## YAlB4 (space group Cmmm)
derived from the RPA on formation and cohesion (on PBEsol's orbitals) results
RPA heat of formation per unit mass: 1.983 kJ/g